| crystal | space group | case | functional | result |
|---|---|---|---|---|
| cubic SnAlNb₆ | #200 | - | r2SCAN meta-GGA | electronic density of states near the Fermi level (within about 0.4 eV) 1.115 states/eV per atom; maximum zone-centre vibrational frequency of the computational cell 278.1 1/cm |
| monoclinic Ta₅Sc₅Ge₆ | #6 | neutral vacancy on the Ge sublattice (site 1 of 6), periodic cell with 32 atoms | r2SCAN meta-GGA | electronic density of states near the Fermi level (within about 0.4 eV) 0.603 states/eV per atom |
| orthorhombic WTaSi₄ | #65 | - | r2SCAN+SOC | electronic density of states near the Fermi level (within about 0.4 eV) 0.233 states/eV per atom |
| tetragonal Al₂NiPt | #139 | Au incorporated on the Pt sublattice, 1-in-8 replacement | DFT-LDA | electronic density of states near the Fermi level (within about 0.4 eV) 0.386 states/eV per atom |
| trigonal Tl₅CdLi₆ | #156 | - | revTPSS | electronic density of states near the Fermi level (within about 0.4 eV) 0.332 states/eV per atom |
| hexagonal Ga₄Ti₅ | #193 | neutral vacancy on the Ti sublattice (11-fold site), periodic cell with 36 atoms | DFT (PBEsol) | electronic density of states near the Fermi level (within about 0.4 eV) 1.004 states/eV per atom |
| hexagonal ordered Ta₀.₅Nb₀.₅C | #187 | S incorporated on the C sublattice (next to 3 Nb and 2 Ta), 1-in-16 replacement | DFT (PBE) | electronic density of states near the Fermi level (within about 0.4 eV) 0.431 states/eV per atom |
| bcc Ba | - | neutral vacancy, periodic cell with 32 atoms | optB88-vdW | electronic density of states near the Fermi level (within about 0.4 eV) 1.521 states/eV per atom |